| Formula | Method | Closest In-O separation between the central atom and its ligands [Å] | Largest In-O separation between central In and a ligand O [Å] | IAO net atomic charge on the central indium atom [e] | QTAIM atomic charge q(In) at the central atom [e] | Internuclear distance between the central atoms [Å] |
|---|---|---|---|---|---|---|
| gaseous [In(OMe)3]2 | PBE0-D3(BJ) | 1.975 | 2.142 | 1.37 | 1.91 | 3.313 |